SevenNet-0 (machine-learned potential) run on Sn4Co8CaSr (I422) finished: elastic modulus C44 = 14.98 GPa, isotropic Poisson ratio (VRH) = 0.387, polycrystalline longitudinal elastic wave velocity v_l = 3.799 km/s, transverse acoustic velocity v_T in polycrystalline form = 1.633 km/s, elastic Debye temperature θ_D = 213.7 K
HSE06 run on ordered Mo0.75W0.25S3 (Cm) finished: energy at which optical absorption first reaches 10 per micrometre = 1.977 eV, spectral reflectance at 589 nm = 36.66 %, optical constant n at 589 nm = 3.931, k at 589 nm = 0.713, optical constant n at 193 nm = 1.585, k at 193 nm = 1.742
SevenNet-l3i5 (machine-learned potential) run on Ni3IrY4 (I4/mmm) finished: formation energy = -0.5 eV/atom
PBEsol run on Cu2Cr (I4/mmm) (remark: not the ground state; doubtful) finished: DOS near E_F (about ±0.2 eV) = 0.815 states/eV per atom, mean Fermi velocity ⟨v_F⟩ = 3.509 10⁵ m/s, Hill-averaged shear modulus G_H = 63.40 GPa, Hill Young's modulus E_H = 172.3 GPa, elastic modulus C11 = 384.7 GPa, elastic modulus C12 = 79.55 GPa
HSE06 run on IrHgSe4 (P2/m) finished: DOS near E_F (about ±0.2 eV) = 0.384 states/eV per atom
PBEsol run on AlAgSr (P-62m) (remark: without LO-TO splitting) finished: ω_max(Γ) = 258 cm⁻¹
HISS run on Al3Ru4Mo (P4/mmm) finished: average volume per atom = 13 Å3/atom
LDA run on B2 AlCo (Pm-3m) finished: formation energy = -0.6 eV/atom; vs experimental value: formation enthalpy -108 kJ/mol
SOGGA11 run on ZnNi2Mn (R-3m) (remark: not the ground state) finished: DOS near E_F (about ±0.4 eV) = 0.762 states/eV per atom, maximum spin magnetic moment on a single atom = 3.234 Bohr magnetons
LDA run on Zn2HgBa (R3m) finished: DOS near E_F (about ±0.2 eV) = 0.751 states/eV per atom, mean Fermi velocity ⟨v_F⟩ = 4.344 10⁵ m/s
PET-OMat-S (machine-learned potential) run on CuCo7Ta3Mo (P3m1) finished: elastic modulus C44 = 63.79 GPa, isotropic Poisson ratio (VRH) = 0.317, polycrystalline longitudinal elastic wave velocity v_l = 5.173 km/s, transverse acoustic velocity v_T in polycrystalline form = 2.679 km/s, elastic Debye temperature θ_D = 383.5 K
MACE-MPA-0 (machine-learned potential) run on In3Cu3Ag (I4mm) finished: wavenumber of the lowest-lying optical phonon at the Brillouin zone centre (negative if imaginary) = 29.90 cm⁻¹
rev-vdW-DF2 run on V2PdPtGe2 (Pmc21) (remark: not the ground state) finished: net magnetic moment μ = 0.3 μ_B/atom
r2SCAN run on PtFe3Si4 (R3) finished: average volume per atom = 12 Å3/atom
PBEsol run on In5Ni2Zr (I4/mmm) finished: a-axis length = 4.312 Å, length of lattice vector c = 15.76 Å, ρ = 8.874 g/cm3, nearest-neighbor distance averaged over all atoms = 2.719 Å
r2SCAN run on wolframite-type GaTaO4 (P2/c), +2% biaxial strain in the (010) plane, other dimensions held finished: average in-plane normal stress (+ tensile, − compressive) = 9.723 GPa
r2SCAN+D3(BJ) run on SnSe2 (R-3m) finished: bulk modulus B_0 = 31 GPa
HSE06 run on TlAg2NaSe2 (P-3m1) finished: theoretical E_g = 0.7 eV
BEEF-vdW run on InNi3 (P63/mmc) finished: DOS near E_F (about ±0.2 eV) = 1.084 states/eV per atom, spin polarization near the Fermi level = -44.12 %, maximum spin magnetic moment on a single atom = 0.177 Bohr magnetons
MACE-MPA-0 (machine-learned potential) run on FePt3Co12 (P4/mmm) finished: elastic modulus C44 = 133.5 GPa, isotropic Poisson ratio (VRH) = 0.282, polycrystalline longitudinal elastic wave velocity v_l = 5.384 km/s, transverse acoustic velocity v_T in polycrystalline form = 2.965 km/s, elastic Debye temperature θ_D = 429.4 K
LDA run on InHgTeI (P3m1), (0001) plane strained biaxially by -0.8% finished: theoretical E_g = 0.6 eV
r2SCAN run on AlGa4N2Sb3 (R3m) finished: formation energy = 0.1 eV/atom
v2-sregTM run on SnZn2Rh4Fe (P4/mmm) finished: DOS near E_F (about ±0.2 eV) = 0.208 states/eV per atom, spin polarization near the Fermi level = -12.77 %, maximum spin magnetic moment on a single atom = 3.248 Bohr magnetons
HSE06 run on VSn4S10 (P-3m1) (remark: doubtful) finished: theoretical E_g = 0.4 eV